DFT results

1. ordered NaMg0.5Cd0.5F3 (space group No. 14): r2SCAN Cd 4d PDOS per atom integrated over occupied states 9.9, VBM-referenced center of mass of the occupied Cd 4d partial DOS -4.49 eV, F 2p PDOS per atom integrated over occupied states 5.8, VBM-referenced center of mass of the occupied F 2p partial DOS -1.38 eV
2. BaAg4In (space group F-43m): r2SCAN Ba 5p PDOS per atom integrated over occupied states 6.0, normalized first moment of the occupied Ba 5p projected density of states about EF -13.63 eV, Ag 4d PDOS per atom integrated over occupied states 9.9, normalized first moment of the occupied Ag 4d projected density of states about EF -4.74 eV, In 5s PDOS per atom integrated over occupied states 1.6, normalized first moment of the occupied In 5s projected density of states about EF -5.04 eV
3. Zr6IrPt (space group I4/mmm): r2SCAN Zr 4d PDOS per atom integrated over occupied states 3.1, normalized first moment of the occupied Zr 4d projected density of states about EF -1.70 eV, Ir 5d PDOS per atom integrated over occupied states 8.0, normalized first moment of the occupied Ir 5d projected density of states about EF -3.06 eV, Pt 5d PDOS per atom integrated over occupied states 8.9, normalized first moment of the occupied Pt 5d projected density of states about EF -4.05 eV
4. Fr3Sn2Br9 (space group P-3m1): r2SCAN+rVV10 Sn 5s PDOS per atom integrated over occupied states 1.5, normalized first moment of the occupied Sn 5s projected density of states about EF -6.86 eV, Sn 5p PDOS per atom integrated over occupied states 1.8, Br 4p PDOS per atom integrated over occupied states 5.4, normalized first moment of the occupied Br 4p projected density of states about EF -2.97 eV
5. C13H14ClNO2S2 (space group No. 4): r2SCAN+rVV10 N 2p PDOS per atom integrated over occupied states 3.1, VBM-referenced center of mass of the occupied N 2p partial DOS -5.75 eV, S 3p PDOS per atom integrated over occupied states 4.1, VBM-referenced center of mass of the occupied S 3p partial DOS -2.14 eV, Cl 3p PDOS per atom integrated over occupied states 5.1, VBM-referenced center of mass of the occupied Cl 3p partial DOS -3.07 eV
6. intermetallic Nb6AlSn (space group No. 200): r2SCAN Sn 5p PDOS per atom integrated over occupied states 2.8, normalized first moment of the occupied Sn 5p projected density of states about EF -3.23 eV
7. intermetallic Ti2CoIr9 (space group No. 123): r2SCAN Ti 3d PDOS per atom integrated over occupied states 2.8, normalized first moment of the occupied Ti 3d projected density of states about EF -2.74 eV, Co 3d PDOS per atom integrated over occupied states 7.6, normalized first moment of the occupied Co 3d projected density of states about EF -2.95 eV, Ir 5d PDOS per atom integrated over occupied states 7.9, normalized first moment of the occupied Ir 5d projected density of states about EF -3.45 eV
8. CsLiHfSe3 (space group Cmcm): r2SCAN+rVV10 Cs 5p PDOS per atom integrated over occupied states 6.0, VBM-referenced center of mass of the occupied Cs 5p partial DOS -8.14 eV, Hf 5d PDOS per atom integrated over occupied states 2.6, Se 4p PDOS per atom integrated over occupied states 4.9, VBM-referenced center of mass of the occupied Se 4p partial DOS -2.06 eV
9. ordered ScPt2Sn0.5Si0.5 (space group No. 38): r2SCAN Sn 5p PDOS per atom integrated over occupied states 2.9, normalized first moment of the occupied Sn 5p projected density of states about EF -4.29 eV, Si 3p PDOS per atom integrated over occupied states 2.9, normalized first moment of the occupied Si 3p projected density of states about EF -4.66 eV
10. NpS (space group Fm-3m): r2SCAN Np 6d PDOS per atom integrated over occupied states 2.3, Np 5f PDOS per atom integrated over occupied states 4.2, normalized first moment of the occupied Np 5f projected density of states about EF -1.22 eV, S 3p PDOS per atom integrated over occupied states 4.3, normalized first moment of the occupied S 3p projected density of states about EF -5.05 eV
11. Ca2RuO4 (space group Cmce): r2SCAN Ru 4d PDOS per atom integrated over occupied states 5.9, normalized first moment of the occupied Ru 4d projected density of states about EF -4.05 eV, O 2p PDOS per atom integrated over occupied states 5.1, normalized first moment of the occupied O 2p projected density of states about EF -4.13 eV
12. BaMg2MnTe4 (barium magnesium manganese telluride) (space group No. 63): r2SCAN+rVV10 Te 5p PDOS per atom integrated over occupied states 5.2, VBM-referenced center of mass of the occupied Te 5p partial DOS -2.07 eV
13. C15 CaIr2: r2SCAN Ir 5d PDOS per atom integrated over occupied states 8.1, normalized first moment of the occupied Ir 5d projected density of states about EF -2.73 eV
14. Pb2Cu2Cl7 (space group C2/m): r2SCAN+U+rVV10 Pb 6s PDOS per atom integrated over occupied states 2.0, VBM-referenced center of mass of the occupied Pb 6s partial DOS -6.34 eV, Pb 6p PDOS per atom integrated over occupied states 1.2, Cu 3d PDOS per atom integrated over occupied states 9.6, VBM-referenced center of mass of the occupied Cu 3d partial DOS -2.11 eV, Cl 3p PDOS per atom integrated over occupied states 5.5
15. LiRhI4 (space group C2/m): r2SCAN+rVV10 Rh 4d PDOS per atom integrated over occupied states 8.0, VBM-referenced center of mass of the occupied Rh 4d partial DOS -2.62 eV, I 5p PDOS per atom integrated over occupied states 5.2, VBM-referenced center of mass of the occupied I 5p partial DOS -2.63 eV
16. intermetallic La2YCo (space group No. 62): r2SCAN La 5d PDOS per atom integrated over occupied states 2.4, normalized first moment of the occupied La 5d projected density of states about EF -1.34 eV, La 4f PDOS per atom integrated over occupied states 0.1, normalized first moment of the occupied La 4f projected density of states about EF -1.06 eV, Y 4d PDOS per atom integrated over occupied states 1.9, normalized first moment of the occupied Y 4d projected density of states about EF -1.23 eV
17. Ag7MnF12 (silver manganese fluoride) (space group No. 2): r2SCAN+U Ag 4d PDOS per atom integrated over occupied states 9.8, normalized first moment of the occupied Ag 4d projected density of states about EF -1.60 eV, Mn 3d PDOS per atom integrated over occupied states 4.6, normalized first moment of the occupied Mn 3d projected density of states about EF -5.71 eV, F 2p PDOS per atom integrated over occupied states 5.6, normalized first moment of the occupied F 2p projected density of states about EF -4.29 eV
18. Rb2PbI2Br2 (space group No. 139): r2SCAN+rVV10 Rb 4p PDOS per atom integrated over occupied states 6.0, VBM-referenced center of mass of the occupied Rb 4p partial DOS -10.71 eV, Pb 6s PDOS per atom integrated over occupied states 2.0, VBM-referenced center of mass of the occupied Pb 6s partial DOS -6.92 eV, Pb 6p PDOS per atom integrated over occupied states 1.5, I 5p PDOS per atom integrated over occupied states 5.6
19. intermetallic LaIr (space group No. 62): r2SCAN La 5d PDOS per atom integrated over occupied states 2.1, normalized first moment of the occupied La 5d projected density of states about EF -2.24 eV, La 4f PDOS per atom integrated over occupied states 0.2, normalized first moment of the occupied La 4f projected density of states about EF -1.49 eV, Ir 5d PDOS per atom integrated over occupied states 8.1, normalized first moment of the occupied Ir 5d projected density of states about EF -1.95 eV
20. Gd2Cu2O2TeS (space group No. 99): r2SCAN Gd 5d PDOS per atom integrated over occupied states 1.4, VBM-referenced center of mass of the occupied Gd 5d partial DOS -4.59 eV, Gd 4f PDOS per atom integrated over occupied states 7.1, VBM-referenced center of mass of the occupied Gd 4f partial DOS -4.94 eV, Cu 3d PDOS per atom integrated over occupied states 9.8, VBM-referenced center of mass of the occupied Cu 3d partial DOS -2.53 eV
21. Li2MgPdO4 (lithium magnesium palladium oxide) (space group No. 10): r2SCAN Pd 4d PDOS per atom integrated over occupied states 7.9, VBM-referenced center of mass of the occupied Pd 4d partial DOS -4.20 eV, O 2p PDOS per atom integrated over occupied states 5.1, VBM-referenced center of mass of the occupied O 2p partial DOS -2.87 eV
22. EuPd2As2 (europium palladium arsenide) (space group No. 139): r2SCAN Eu 5d PDOS per atom integrated over occupied states 1.7, Eu 4f PDOS per atom integrated over occupied states 6.8, normalized first moment of the occupied Eu 4f projected density of states about EF -0.36 eV, Pd 4d PDOS per atom integrated over occupied states 9.3, normalized first moment of the occupied Pd 4d projected density of states about EF -3.30 eV, As 4s PDOS per atom integrated over occupied states 1.5
23. Sn3MoF9 (tin molybdenum fluoride) (space group No. 9): r2SCAN+U Sn 5s PDOS per atom integrated over occupied states 1.7, VBM-referenced center of mass of the occupied Sn 5s partial DOS -3.60 eV, Sn 5p PDOS per atom integrated over occupied states 0.9, VBM-referenced center of mass of the occupied Sn 5p partial DOS -3.70 eV, Mo 4d PDOS per atom integrated over occupied states 3.8, VBM-referenced center of mass of the occupied Mo 4d partial DOS -2.35 eV
24. La5MgIr3O16 (space group P-1): r2SCAN O 2p PDOS per atom integrated over occupied states 4.8, VBM-referenced center of mass of the occupied O 2p partial DOS -3.46 eV
25. RbTlAsS3 (space group No. 12): r2SCAN+rVV10 Rb 4p PDOS per atom integrated over occupied states 6.0, VBM-referenced center of mass of the occupied Rb 4p partial DOS -10.35 eV, Tl 6s PDOS per atom integrated over occupied states 1.9, VBM-referenced center of mass of the occupied Tl 6s partial DOS -4.12 eV, Tl 6p PDOS per atom integrated over occupied states 1.0, As 4s PDOS per atom integrated over occupied states 1.4
26. MnPtTe4 (manganese platinum telluride) (space group No. 12): r2SCAN+rVV10 Te 5p PDOS per atom integrated over occupied states 4.3, normalized first moment of the occupied Te 5p projected density of states about EF -3.34 eV
27. Cs4HCl2F (space group No. 10): r2SCAN+rVV10 Cs 5p PDOS per atom integrated over occupied states 6.0, VBM-referenced center of mass of the occupied Cs 5p partial DOS -7.88 eV, H 1s PDOS per atom integrated over occupied states 1.6, VBM-referenced center of mass of the occupied H 1s partial DOS -0.10 eV, Cl 3p PDOS per atom integrated over occupied states 5.8, VBM-referenced center of mass of the occupied Cl 3p partial DOS -2.30 eV
28. Ti4Mo2C3P3 (space group No. 15): r2SCAN Ti 3d PDOS per atom integrated over occupied states 2.9, normalized first moment of the occupied Ti 3d projected density of states about EF -3.15 eV, Mo 4d PDOS per atom integrated over occupied states 5.1, normalized first moment of the occupied Mo 4d projected density of states about EF -3.77 eV, C 2p PDOS per atom integrated over occupied states 3.3, normalized first moment of the occupied C 2p projected density of states about EF -4.25 eV
29. intermetallic ScPtSn (space group No. 190): r2SCAN Sc 3d PDOS per atom integrated over occupied states 1.8, normalized first moment of the occupied Sc 3d projected density of states about EF -2.36 eV, Pt 5d PDOS per atom integrated over occupied states 9.0, normalized first moment of the occupied Pt 5d projected density of states about EF -3.86 eV, Sn 5s PDOS per atom integrated over occupied states 1.4, normalized first moment of the occupied Sn 5s projected density of states about EF -8.17 eV
30. PtC6N4H12Cl2 (space group No. 2): r2SCAN+rVV10 Pt 5d PDOS per atom integrated over occupied states 8.4, VBM-referenced center of mass of the occupied Pt 5d partial DOS -2.04 eV, C 2p PDOS per atom integrated over occupied states 2.7, VBM-referenced center of mass of the occupied C 2p partial DOS -5.49 eV, N 2p PDOS per atom integrated over occupied states 3.3, VBM-referenced center of mass of the occupied N 2p partial DOS -5.13 eV
31. Mg6RhAg3 (space group P21/m): r2SCAN Rh 4d PDOS per atom integrated over occupied states 9.0, normalized first moment of the occupied Rh 4d projected density of states about EF -2.01 eV, Ag 4d PDOS per atom integrated over occupied states 9.9, normalized first moment of the occupied Ag 4d projected density of states about EF -5.38 eV
32. intermetallic AgAu5In2 (space group No. 55): r2SCAN Ag 4d PDOS per atom integrated over occupied states 9.8, normalized first moment of the occupied Ag 4d projected density of states about EF -4.99 eV, Au 5d PDOS per atom integrated over occupied states 9.7, normalized first moment of the occupied Au 5d projected density of states about EF -4.75 eV, In 5s PDOS per atom integrated over occupied states 1.3, normalized first moment of the occupied In 5s projected density of states about EF -6.20 eV